Relaxed structures from a DFT study of Al on Ge's site at the perfect screw dislocation in Ge (Fd-3m)

They can include metastable forms and reference structures, such as a clean host or a free molecule. Learned potentials proposed many of the starting structures, and made any amorphous part.

The defect in the dipole's cell (AlGe575, charge +1), relaxed in r2SCAN:
576
Lattice="21.2816 -19.7002 2.0054 20.7081 19.7002 -2.014 0 0 16.0607" pbc="T T T"
Ge 30.175 10.249 -1.003
Ge 27.839 9.475 -0.776
Ge 13.863 6.902 -0.661
Ge 13.869 9.361 -0.727
Ge 25.526 6.192 -0.563
Ge 16.186 10.203 -0.587
Ge 23.175 10.284 -0.572
Ge 16.185 12.666 -0.553
Ge 25.487 13.59 -0.611
Ge 18.552 6.138 -0.492
Ge 20.867 6.98 -0.481
Ge 20.856 9.443 -0.528
Ge 23.166 12.748 -0.52
Ge 18.499 13.507 -0.479
Ge 18.585 3.678 -0.342
Ge 18.476 15.968 -0.339
Ge 20.78 16.823 -0.319
Ge 20.717 19.28 -0.058
Ge 14.187 -0.474 0.049
Ge 16.445 0.378 -0.031
Ge 40.807 0.404 -0.002
Ge 5.835 0.473 0.082
Ge 30.041 0.555 0.282
Ge 25.748 -3.671 0.414
Ge 14.113 -2.94 0.377
Ge 5.712 2.922 0.372
Ge 36.063 3.605 0.404
Ge 33.749 2.776 0.515
Ge 28.063 -2.829 0.563
Ge 8.044 3.672 0.629
Ge 11.825 -6.298 0.75
Ge 11.832 -3.877 0.669
Ge 8.043 6.151 0.732
Ge 30.461 -6.971 0.871
Ge 31.357 6.974 0.863
Ge 10.357 9.419 1.009
Ge 31.353 9.43 0.96
Ge 9.469 -6.989 1.084
Ge 10.357 6.952 1.09
Ge 32.775 -6.169 1.228
Ge 29.004 6.271 1.215
Ge 12.694 10.191 1.235
Ge 32.774 -3.689 1.329
Ge 28.97 3.848 1.299
Ge 26.678 10.287 1.283
Ge 26.673 12.757 1.344
Ge 7.062 -2.774 1.436
Ge 12.749 2.799 1.403
Ge 15.047 6.106 1.395
Ge 17.36 9.401 1.437
Ge 24.35 9.471 1.419
Ge 15.011 13.479 1.443
Ge 22.042 6.168 1.534
Ge 17.368 6.939 1.489
Ge 24.359 7.008 1.454
Ge 19.677 10.241 1.478
Ge 19.667 12.703 1.524
Ge 21.981 13.545 1.511
Ge 4.748 -3.641 1.559
Ge 35.108 -2.941 1.586
Ge 26.699 2.918 1.6
Ge 15.068 3.642 1.55
Ge 10.751 -0.567 1.676
Ge 19.76 2.858 1.701
Ge 22.067 3.705 1.678
Ge 21.95 16.005 1.659
Ge 34.98 -0.491 1.872
Ge 26.633 0.452 1.921
Ge 17.539 -0.452 2.037
Ge 24.376 -0.399 2
Ge 2.289 0.44 1.983
Ge 12.968 0.37 1.965
Ge 19.841 0.401 1.985
Ge 37.297 0.374 1.981
Ge 6.971 -0.339 2.112
Ge 20.037 -16.839 2.273
Ge 22.342 -15.985 2.293
Ge 22.237 -3.699 2.307
Ge 17.594 -2.912 2.282
Ge 22.319 -13.525 2.435
Ge 19.955 -7.001 2.444
Ge 15.286 -3.755 2.386
Ge 24.542 -2.847 2.353
Ge 37.265 2.824 2.357
Ge 4.541 3.742 2.385
Ge 17.646 -12.771 2.477
Ge 24.633 -12.684 2.511
Ge 17.647 -10.306 2.532
Ge 24.633 -10.223 2.547
Ge 19.964 -9.464 2.488
Ge 15.299 -6.215 2.528
Ge 22.269 -6.158 2.454
Ge 15.328 -13.619 2.563
Ge 26.955 -6.923 2.623
Ge 10.622 -2.893 2.615
Ge 32.555 3.623 2.649
Ge 12.982 -9.502 2.736
Ge 26.949 -9.38 2.687
Ge 12.986 -7.05 2.744
Ge 29.309 -3.656 2.696
Ge 29.293 -6.128 2.817
Ge 9.198 3.009 2.762
Ge 32.537 6.098 2.796
Ge 30.095 0.59 2.924
Ge 9.1 0.599 3.046
Ge 30.174 10.269 3.019
Ge 33.979 -7.055 3.233
Ge 8.298 -6.131 3.162
Ge 30.198 3.001 3.215
Ge 11.545 6.114 3.168
Ge 8.311 -3.656 3.282
Ge 11.549 3.643 3.314
Ge 27.849 7.015 3.283
Ge 13.861 9.397 3.296
Ge 27.844 9.477 3.272
Ge 31.621 -2.893 3.359
Ge 13.869 6.93 3.361
Ge 16.187 10.21 3.428
Ge 23.171 10.275 3.441
Ge 25.482 13.578 3.391
Ge 18.544 6.13 3.521
Ge 25.525 6.199 3.461
Ge 20.861 6.973 3.53
Ge 20.853 9.436 3.484
Ge 16.18 12.67 3.463
Ge 23.164 12.738 3.492
Ge 18.493 13.514 3.538
Ge 36.281 -3.762 3.59
Ge 3.544 -2.836 3.626
Ge 16.26 2.818 3.617
Ge 25.535 3.739 3.598
Ge 38.586 -2.913 3.689
Ge 23.232 2.892 3.713
Ge 18.573 3.667 3.67
Ge 18.47 15.977 3.68
Ge 20.775 16.827 3.7
Ge 38.534 -0.453 3.933
Ge 27.973 -0.345 3.871
Ge 3.378 -0.391 3.981
Ge 21.004 -0.421 4.025
Ge 16.307 0.369 3.992
Ge 23.287 0.436 3.996
Ge 33.964 0.371 4.007
Ge 40.834 0.402 3.985
Ge 20.695 19.282 3.985
Ge 13.986 -0.489 4.099
Ge 5.635 0.461 4.063
Ge 23.52 -16.806 4.275
Ge 18.865 -16.03 4.319
Ge 18.764 -3.731 4.307
Ge 21.07 -2.879 4.284
Ge 31.749 -0.568 4.3
Ge 18.789 -6.192 4.445
Ge 25.745 -3.642 4.425
Ge 14.11 -2.939 4.391
Ge 5.711 2.924 4.388
Ge 36.062 3.639 4.423
Ge 18.831 -13.567 4.463
Ge 25.806 -13.501 4.521
Ge 21.147 -12.722 4.453
Ge 21.142 -10.259 4.498
Ge 23.46 -9.417 4.539
Ge 16.474 -7.032 4.523
Ge 23.454 -6.953 4.487
Ge 28.061 -2.779 4.545
Ge 14.159 -12.799 4.62
Ge 16.476 -9.495 4.555
Ge 25.773 -6.11 4.585
Ge 11.776 -3.689 4.646
Ge 33.741 2.799 4.575
Ge 28.126 -12.685 4.696
Ge 14.161 -10.34 4.694
Ge 28.128 -10.229 4.711
Ge 7.989 3.861 4.683
Ge 11.78 -6.17 4.751
Ge 7.999 6.28 4.763
Ge 30.465 -6.987 4.893
Ge 31.359 6.944 4.877
Ge 30.456 -9.448 4.966
Ge 10.362 9.428 5.026
Ge 31.353 9.412 4.961
Ge 9.462 -6.966 5.113
Ge 10.353 6.967 5.099
Ge 32.82 -6.299 5.228
Ge 29.043 6.145 5.243
Ge 32.83 -3.878 5.306
Ge 29.05 3.664 5.349
Ge 12.691 10.209 5.28
Ge 26.659 10.313 5.297
Ge 7.073 -2.816 5.418
Ge 15.046 6.09 5.408
Ge 24.343 9.471 5.436
Ge 26.655 12.77 5.364
Ge 12.759 2.76 5.45
Ge 22.033 6.172 5.549
Ge 17.366 6.933 5.505
Ge 24.349 7.009 5.472
Ge 17.36 9.398 5.451
Ge 19.679 10.24 5.492
Ge 19.671 12.704 5.535
Ge 15.013 13.48 5.465
Ge 21.988 13.55 5.523
Ge 4.754 -3.661 5.56
Ge 35.109 -2.942 5.597
Ge 26.714 2.919 5.607
Ge 15.075 3.621 5.569
Ge 9.067 0.551 5.689
Ge 19.75 2.859 5.714
Ge 22.056 3.711 5.693
Ge 21.96 16.012 5.67
Ge 35.181 -0.477 5.923
Ge 26.837 0.47 5.9
Ge 17.534 -0.457 6.003
Ge 6.852 -0.388 5.977
Ge 24.517 -0.389 6.007
Ge 19.817 0.401 5.974
Ge 37.439 0.373 6.001
Ge 12.848 0.324 6.129
Ge 2.286 0.437 6.051
Ge 20.051 -16.843 6.288
Ge 22.354 -15.994 6.306
Ge 22.25 -3.687 6.326
Ge 17.585 -2.914 6.288
Ge 22.327 -13.533 6.448
Ge 15.28 -3.761 6.404
Ge 24.562 -2.837 6.379
Ge 37.275 2.819 6.361
Ge 4.542 3.743 6.398
Ge 17.654 -12.761 6.495
Ge 24.64 -12.69 6.526
Ge 17.65 -10.297 6.55
Ge 19.967 -9.456 6.506
Ge 19.961 -6.994 6.463
Ge 15.298 -6.222 6.534
Ge 22.277 -6.149 6.472
Ge 15.335 -13.599 6.597
Ge 24.633 -10.23 6.561
Ge 26.951 -6.95 6.631
Ge 9.197 2.876 6.63
Ge 12.977 -9.503 6.721
Ge 26.958 -9.416 6.695
Ge 12.976 -7.041 6.708
Ge 29.271 -3.663 6.679
Ge 32.512 3.633 6.704
Ge 29.274 -6.133 6.824
Ge 10.624 -3.022 6.778
Ge 32.521 6.108 6.831
Ge 31.72 -0.616 6.944
Ge 30.174 10.247 7.027
Ge 10.719 -0.611 7.063
Ge 8.276 -6.125 7.189
Ge 31.623 -3.026 7.228
Ge 11.525 6.108 7.176
Ge 33.973 -7.033 7.3
Ge 8.271 -3.656 7.332
Ge 11.508 3.635 7.298
Ge 27.84 7.025 7.251
Ge 13.869 9.361 7.304
Ge 27.837 9.477 7.255
Ge 30.201 2.875 7.385
Ge 13.863 6.902 7.37
Ge 16.186 10.204 7.443
Ge 25.486 13.59 7.42
Ge 18.551 6.138 7.539
Ge 25.525 6.193 7.467
Ge 20.866 6.981 7.549
Ge 20.855 9.444 7.502
Ge 23.173 10.285 7.458
Ge 16.184 12.667 7.478
Ge 23.165 12.749 7.511
Ge 36.279 -3.762 7.6
Ge 3.565 -2.839 7.632
Ge 16.276 2.826 7.643
Ge 25.542 3.734 7.614
Ge 18.498 13.507 7.551
Ge 38.581 -2.911 7.713
Ge 23.231 2.893 7.716
Ge 18.581 3.678 7.689
Ge 18.476 15.968 7.692
Ge 20.78 16.823 7.711
Ge 33.851 0.321 7.875
Ge 38.531 -0.456 8.002
Ge 3.518 -0.391 8.004
Ge 20.983 -0.42 8.012
Ge 27.857 -0.388 8.034
Ge 16.444 0.378 7.999
Ge 23.286 0.433 7.962
Ge 40.811 0.404 8.026
Ge 20.716 19.28 7.973
Ge 14.185 -0.474 8.08
Ge 5.835 0.474 8.112
Ge 23.519 -16.804 8.301
Ge 18.87 -16.024 8.325
Ge 18.757 -3.725 8.318
Ge 21.064 -2.877 8.295
Ge 30.074 0.551 8.323
Ge 25.755 -3.662 8.445
Ge 14.112 -2.94 8.407
Ge 5.713 2.923 8.403
Ge 36.07 3.616 8.427
Ge 18.839 -13.564 8.477
Ge 25.808 -13.499 8.545
Ge 21.152 -12.721 8.463
Ge 21.144 -10.261 8.511
Ge 16.465 -7.031 8.539
Ge 23.454 -6.959 8.503
Ge 18.781 -6.189 8.46
Ge 14.146 -12.783 8.646
Ge 16.471 -9.494 8.573
Ge 23.46 -9.419 8.553
Ge 25.774 -6.124 8.597
Ge 28.074 -2.817 8.592
Ge 33.753 2.756 8.552
Ge 14.144 -10.312 8.71
Ge 11.832 -3.877 8.699
Ge 8.045 3.673 8.66
Ge 28.121 -12.663 8.762
Ge 28.125 -10.21 8.756
Ge 11.824 -6.298 8.78
Ge 8.043 6.152 8.762
Ge 30.462 -6.971 8.902
Ge 31.356 6.962 8.916
Ge 30.462 -9.438 8.982
Ge 10.358 9.42 9.04
Ge 31.357 9.426 8.985
Ge 9.469 -6.99 9.114
Ge 10.357 6.952 9.121
Ge 28.999 6.276 9.248
Ge 32.776 -6.169 9.259
Ge 29 3.856 9.338
Ge 12.694 10.192 9.266
Ge 26.678 10.287 9.314
Ge 32.775 -3.69 9.363
Ge 12.748 2.799 9.434
Ge 15.047 6.106 9.426
Ge 24.349 9.472 9.448
Ge 26.673 12.757 9.374
Ge 7.061 -2.771 9.466
Ge 17.367 6.94 9.52
Ge 24.359 7.01 9.486
Ge 17.359 9.402 9.468
Ge 19.676 10.242 9.509
Ge 15.01 13.482 9.473
Ge 21.98 13.546 9.542
Ge 4.748 -3.64 9.59
Ge 35.11 -2.944 9.611
Ge 26.716 2.92 9.625
Ge 15.066 3.643 9.581
Ge 22.042 6.169 9.564
Ge 19.666 12.704 9.555
Ge 10.751 -0.567 9.706
Ge 19.758 2.858 9.731
Ge 22.065 3.706 9.708
Ge 21.949 16.006 9.69
Ge 34.99 -0.499 9.902
Ge 24.383 -0.396 10.029
Ge 2.289 0.44 10.013
Ge 12.967 0.37 9.995
Ge 19.841 0.401 10.015
Ge 37.304 0.373 10.008
Ge 26.642 0.456 9.952
Ge 17.538 -0.452 10.067
Ge 6.97 -0.337 10.143
Ge 20.045 -16.839 10.302
Ge 22.347 -15.984 10.321
Ge 22.24 -3.697 10.337
Ge 17.594 -2.913 10.313
Ge 15.285 -3.755 10.416
Ge 24.546 -2.844 10.383
Ge 37.268 2.824 10.383
Ge 4.541 3.742 10.415
Ge 22.32 -13.524 10.466
Ge 17.652 -12.77 10.509
Ge 24.634 -12.683 10.541
Ge 19.964 -9.463 10.519
Ge 19.956 -7 10.474
Ge 22.27 -6.157 10.484
Ge 15.332 -13.612 10.605
Ge 17.647 -10.305 10.564
Ge 24.634 -10.222 10.577
Ge 15.299 -6.216 10.559
Ge 10.622 -2.893 10.645
Ge 26.951 -9.379 10.717
Ge 26.957 -6.92 10.653
Ge 29.314 -3.652 10.727
Ge 32.576 3.619 10.695
Ge 12.984 -9.502 10.77
Ge 12.986 -7.05 10.774
Ge 29.294 -6.125 10.847
Ge 9.197 3.009 10.794
Ge 32.543 6.096 10.848
Ge 30.107 0.6 10.97
Ge 30.173 10.273 11.044
Ge 9.1 0.6 11.077
Ge 8.296 -6.127 11.19
Ge 11.545 6.115 11.199
Ge 33.979 -7.054 11.265
Ge 8.31 -3.653 11.31
Ge 30.211 3.009 11.265
Ge 11.549 3.643 11.346
Ge 27.852 7.013 11.324
Ge 13.861 9.398 11.326
Ge 27.845 9.476 11.302
Ge 31.624 -2.888 11.392
Ge 13.869 6.931 11.392
Ge 25.482 13.578 11.421
Ge 25.526 6.2 11.49
Ge 20.852 9.436 11.514
Ge 16.186 10.212 11.459
Ge 23.171 10.276 11.472
Ge 16.179 12.673 11.493
Ge 23.163 12.738 11.522
Ge 36.278 -3.759 11.621
Ge 16.26 2.818 11.647
Ge 25.542 3.74 11.624
Ge 18.544 6.131 11.551
Ge 20.861 6.974 11.56
Ge 18.493 13.515 11.569
Ge 38.585 -2.913 11.72
Ge 3.543 -2.835 11.657
Ge 23.236 2.894 11.737
Ge 18.572 3.668 11.699
Ge 18.468 15.978 11.711
Ge 20.773 16.827 11.731
Ge 27.979 -0.341 11.905
Ge 38.532 -0.453 11.967
Ge 3.377 -0.391 12.013
Ge 16.306 0.369 12.022
Ge 23.29 0.438 12.024
Ge 33.982 0.371 12.02
Ge 40.831 0.402 12.016
Ge 20.692 19.283 12.016
Ge 13.986 -0.488 12.129
Ge 21.006 -0.42 12.053
Ge 5.634 0.461 12.093
Ge 23.52 -16.806 12.305
Ge 18.866 -16.03 12.339
Ge 18.765 -3.73 12.336
Ge 21.072 -2.878 12.314
Ge 31.765 -0.564 12.336
Ge 14.11 -2.939 12.421
Ge 5.709 2.924 12.419
Ge 36.058 3.625 12.434
Ge 18.831 -13.568 12.497
Ge 21.146 -12.722 12.483
Ge 21.142 -10.259 12.529
Ge 23.455 -6.953 12.517
Ge 18.79 -6.192 12.476
Ge 25.748 -3.641 12.456
Ge 25.806 -13.501 12.552
Ge 16.477 -9.494 12.588
Ge 23.46 -9.416 12.569
Ge 16.475 -7.031 12.553
Ge 25.774 -6.109 12.615
Ge 28.064 -2.778 12.576
Ge 33.758 2.767 12.617
Ge 14.162 -12.796 12.661
Ge 28.126 -12.685 12.726
Ge 14.163 -10.337 12.729
Ge 28.128 -10.228 12.741
Ge 11.776 -3.688 12.675
Ge 7.988 3.861 12.715
Ge 11.78 -6.168 12.781
Ge 7.998 6.281 12.793
Ge 30.465 -6.987 12.923
Ge 31.367 6.965 12.928
Ge 30.456 -9.447 12.996
Ge 31.35 9.425 12.984
Ge 9.462 -6.963 13.137
Ge 10.353 6.968 13.13
Ge 10.362 9.429 13.056
Ge 32.818 -6.297 13.259
Ge 32.829 -3.877 13.339
Ge 29.053 6.139 13.278
Ge 12.69 10.209 13.311
Ge 26.661 10.312 13.328
Ge 7.072 -2.815 13.448
Ge 29.058 3.655 13.418
Ge 15.046 6.091 13.438
Ge 26.656 12.769 13.394
Ge 12.76 2.76 13.481
Ge 17.366 6.933 13.536
Ge 24.35 7.008 13.502
Ge 17.36 9.399 13.481
Ge 24.344 9.47 13.465
Ge 19.679 10.24 13.522
Ge 15.012 13.482 13.497
Ge 4.753 -3.661 13.59
Ge 35.108 -2.94 13.63
Ge 26.716 2.921 13.633
Ge 15.076 3.621 13.6
Ge 22.034 6.172 13.578
Ge 19.671 12.704 13.565
Ge 21.988 13.549 13.554
Ge 9.067 0.551 13.72
Ge 19.752 2.859 13.742
Ge 22.059 3.711 13.72
Ge 21.959 16.012 13.7
Ge 26.837 0.47 13.933
Ge 17.535 -0.456 14.033
Ge 35.175 -0.477 13.956
Ge 6.852 -0.387 14.007
Ge 24.517 -0.389 14.036
Ge 19.819 0.401 14.003
Ge 37.433 0.375 14.032
Ge 2.284 0.437 14.082
Ge 12.849 0.324 14.16
Ge 20.045 -16.843 14.315
Ge 22.349 -15.994 14.335
Ge 17.587 -2.913 14.318
Ge 15.281 -3.759 14.434
Ge 22.25 -3.687 14.356
Ge 24.562 -2.838 14.409
Ge 37.267 2.822 14.386
Ge 4.538 3.742 14.429
Ge 22.325 -13.533 14.479
Ge 17.647 -12.764 14.528
Ge 19.967 -9.457 14.536
Ge 19.961 -6.994 14.493
Ge 22.277 -6.15 14.502
Ge 15.33 -13.608 14.637
Ge 24.639 -12.691 14.556
Ge 17.65 -10.299 14.582
Ge 24.632 -10.231 14.592
Ge 15.3 -6.22 14.565
Ge 26.957 -9.416 14.725
Ge 12.977 -7.038 14.738
Ge 26.95 -6.951 14.661
Ge 29.271 -3.662 14.712
Ge 9.197 2.875 14.66
Al 32.501 3.62 14.704
Ge 12.978 -9.499 14.755
Ge 10.624 -3.022 14.808
Ge 29.273 -6.133 14.854
Ge 32.516 6.092 14.866
Ge 31.718 -0.604 14.985
Ge 10.72 -0.612 15.093
Ge 8.277 -6.126 15.218
Ge 11.525 6.108 15.206
Ge 33.973 -7.033 15.331
Ge 31.621 -3.017 15.258
Ge 11.508 3.635 15.328
Ge 27.842 7.023 15.281
Ge 8.272 -3.656 15.361
Ge 30.221 2.884 15.467
Ge 36.277 -3.76 15.634
Ge 25.54 3.732 15.641
Ge 38.579 -2.91 15.745
Ge 3.564 -2.84 15.662
Ge 16.279 2.826 15.673
Ge 23.231 2.893 15.744
Ge 33.852 0.34 15.91
Ge 38.526 -0.455 16.032
Ge 3.517 -0.391 16.034
Ge 20.983 -0.419 16.042
Ge 23.286 0.433 15.99
Ge 27.844 -0.407 16.068
Ge 23.514 -16.804 16.332
Ge 18.758 -3.723 16.348
Ge 21.065 -2.876 16.325
Ge 18.863 -16.026 16.355
Ge 18.837 -13.566 16.508
Ge 21.149 -12.723 16.493
Ge 21.142 -10.263 16.542
Ge 23.45 -6.963 16.533
Ge 18.783 -6.185 16.49
Ge 25.807 -13.5 16.576
Ge 16.474 -9.487 16.603
Ge 23.458 -9.423 16.583
Ge 16.469 -7.026 16.57
Ge 25.768 -6.131 16.628
Ge 14.125 -12.772 16.676
Ge 14.153 -10.307 16.74
Ge 28.12 -12.664 16.793
Ge 28.124 -10.211 16.786
Ge 30.461 -9.438 17.013
